DFT results

YBiO4 (space group C2/c); MACE-MPA-0+D3(BJ) (machine-learned potential); incompressibility 126 GPa
La3Ru2Sn7 (space group P2/m), antimony substitutional on tin (Sb_Sn) (site 3 of 4), on 1 of 14 sublattice sites; r²SCAN+SOC (remark: doubtful: it includes the strain energy of another functional's geometry); substitution energy E_sub -0.28 eV
PdNi2Ge2Si (space group P4mm); r²SCAN; incompressibility 145 GPa
ZnCd3Ta2N6 (space group C2/m); PBEsol+U (remark: doubtful: it includes the strain energy of another functional's geometry); E_mix (ref. Cd2TaN3 and Zn2TaN3, both C2/m) 17.75 meV atom⁻¹
Ga5P4Sb (space group I-4), neutral Ga vacancy (next to 3 P and 1 Sb), 30-atom cell, from the pure elements; MACE-MPA-0 (machine-learned potential); formation enthalpy 2.11 eV
ZrNbMn2 (space group Fm-3m), Ta substituting for Nb, 1 in 8; BEEF-vdW (remark: doubtful); total magnetic moment per cell 3.517 μ_B
PbCd2Se3 (space group C2/c), (010) surface, 6.2 Å film; TM (remark: doubtful: it includes the strain energy of another functional's geometry); surface energy σ 0.61 J/m2
Mn2Cr3FeO8 (space group R-3m), neutral O vacancy (next to 3 Cr and 1 Mn), 28-atom cell, from the pure elements; r²SCAN; formation enthalpy 5.52 eV
(001)-oriented YRuO4 surface (space group P21/c), thickness t = 7.2 Å; PBEsol; surface energy σ 1.11 J/m2
Ba2La2CoTe2O12 (space group R-3); LDA+U; calculated band gap 3.04 eV
Mg2Pd5Al (space group Pbam); r²SCAN; a-axis lattice constant 5.442 Å; b 10.62 Å; unit cell dimension c 4.124 Å
IrAl3 (space group P63/mmc), Sn substituting for Ir, 25% Sn; r²SCAN; near-Fermi-level density of states (DOS, window half-width ≈ 0.4 eV) 0.187 states/eV per atom